Cd1 K2 O4 Zr1 (I-4) by r2SCAN → electron effective mass 0.58 m_e
GaCl (C2/m) by LDA (VWN) → computed energy band gap 0.36 eV
Cr1 Ru2 (Cmmm), using the CrAu2 cell parameters by PBEsol+DMFT → maximum long-time d-shell magnetic moment in the paramagnetic phase 4.372 Bohr magnetons, largest unscreened (instantaneous) d-shell local moment 4.460 Bohr magnetons
ordered In0.5Ga0.5Se (R-3m) by r2SCAN → V/N 23.8 A^3/atom